Computed values

| Compound | System | Method | Remark | Result |
|---|---|---|---|---|
| otherwise H-covered Si(001)-2×1 with rebonded SB steps | reaction Si(SiH3)4(g) → Si(SiH3)3* + SiH3* (dissociative adsorption) at two neighbouring rebonded atoms at a step's foot (bare Si and bare Si), 4.73 nm² cell | r²SCAN+rVV10 | not checked against measurements | pre-reaction adsorption energy, negative when bound -0.65 eV; energy of reaction, from isolated reactants to product -2.84 eV |
| a-SiO2 surface, OH coverage 4.1 nm⁻² | etch step (*O)SiF3 + HF(g) → *OH + SiF4(g) (HF breaking the last Si-O back bond, with a neighbouring group of the surface as the proton's relay; once the site has reacted with 1 HF), at a site where one Si atom starts bonded to F at 1.56, F at 1.57, F at 1.57, O at 1.59 Å, 1.45 nm² cell | ωB97M-V//r²SCAN+rVV10 | not checked against measurements; one patch of a glass that a learned potential made; one site of one small amorphous model; the surface is metastable, as it has a lower form | binding energy of the reactant on the surface before reaction (negative if bound) -0.68 eV; energy of reaction between the separated reactants and the separated products 0.03 eV; ΔE_rxn (separated reactants → separated products, most favourable site found) -0.12 eV; energy change from the separated reactants to the products as adsorbed, desorption not included -0.30 eV |